Calculated properties

HSE03 predicts that the ordered InCl0.6I0.4 (100) surface [C2/m] (thickness t = 12.7 Å) has an EA of 3.08 eV.